First-principles data

With r2SCAN, we obtain for monoclinic Sr₂RuZnO₆ (C2/m, #12) (remark: without LO-TO splitting) a highest zone-center phonon of 749 cm-1. Calculations on orthorhombic K₂NaLiSSe (Pmm2, #25) (under biaxial strain of -1% in the (100) plane) with r2SCAN (remark: without LO-TO splitting) yield a highest zone-center phonon of 307 cm-1. Calculations on AgCuZnPbTe4 (I-4) with PET-MAD-S 1.6 (machine-learned potential) yield a shear modulus (Hill average) of 14.00 GPa, a Young's modulus (Hill average) of 37.89 GPa, an elastic constant C11 of 55.20 GPa, an elastic constant C12 of 36.96 GPa, an elastic constant C13 of 37.58 GPa and an elastic constant C33 of 52.57 GPa. With HSE06, we obtain for rhombohedral NaYIn₂Cl₆ (R3, #146) an elastic Debye temperature of 152.2 K. With BEEF-vdW, we obtain for β-MoSi2 (P6222) (-2.4% biaxial strain in the (10-10) plane) an energy relative to the unstrained cell of 25.61 meV/atom and a mean in-plane stress, positive in tension of -12.91 GPa. Calculations on tetragonal RuRhAu₂ (I4̄m2, #119) with LDA yield a bulk modulus of 252 GPa. With PBEsol, we obtain for orthorhombic Ag₂ZnSnS₂Se₂ (Fmm2, #42) a formation energy of -0.34 eV/atom. With PET-OMat-S (machine-learned potential), we obtain for rhombohedral Ba₂GaAl (R3m, #160) (under biaxial strain of +3% in the (0001) plane) (remark: without LO-TO splitting) a highest zone-center phonon of 234 cm-1.